Simulation summary

Within LDA, trigonal GaTaO4 (P3121) is found to have a theoretical lowest direct bandgap of 4.615 eV. Within PBE0, tetragonal KLaTi2O6 (I-42m) is found to have a theoretical lowest direct bandgap of 4.198 eV.